Computed values

Formula  Symmetry  System  Method  Remark  Result
gallium selenide (GaSe)  -  neutral antisite Ga on the Se sublattice (GaSe) in a sheet, 36 atoms/cell  r2SCAN  -  calculated largest energy gap near the Fermi level 1.010 eV; calculated electronic gap between occupied and empty levels 0.000 eV
Mg2Cd2Se3Te  Cm, No. 8  -  DD-RSH-CAM  -  calculated largest energy gap near the Fermi level 2.428 eV; calculated electronic gap between occupied and empty levels 2.428 eV
InGaSSe  C2/m  neutral Ga vacancy, 24-atom cell  HSE06+D3(BJ)  -  calculated largest energy gap near the Fermi level 1.164 eV; calculated electronic gap between occupied and empty levels 0.654 eV; net μ_spin per cell 1 Bohr magnetons; maximum atom-resolved spin moment 0.430 Bohr magnetons
MgSn3Zn2O6  Cm, No. 8  neutral Cu at an interstitial site (Cu_i), 24 atoms/cell  HSE06+D3(BJ)  doubtful: a label or description may not fit the structure that was computed  calculated largest energy gap near the Fermi level 1.567 eV; calculated electronic gap between occupied and empty levels 0.000 eV
half-Heusler ScNiBi  F-43m, No. 216  -  HSE06  -  calculated largest energy gap near the Fermi level 0.274 eV; calculated electronic gap between occupied and empty levels 0.274 eV
Cs2Rb2HgBi2  R-3m, No. 166  -  GW (G₀W₀@r²SCAN)  -  calculated largest energy gap near the Fermi level 1.091 eV; calculated electronic gap between occupied and empty levels 1.091 eV
NaC2O2  P2_1/c, No. 14  N at the O position (NO) (4-fold site), 6.25% N doping  PBEsol+D3  doubtful  calculated largest energy gap near the Fermi level 1.671 eV
Sc2IrBiO8  Cmmm, No. 65  neutral antisite Bi on the Sc sublattice (BiSc), 24 atoms/cell  HSE06  not the ground state; doubtful: the moment doesn't fit the electron count, so bands are partly filled on this k-mesh  calculated largest energy gap near the Fermi level 0.490 eV; calculated electronic gap between occupied and empty levels 0.000 eV; net μ_spin per cell 3 Bohr magnetons; maximum atom-resolved spin moment 1.201 Bohr magnetons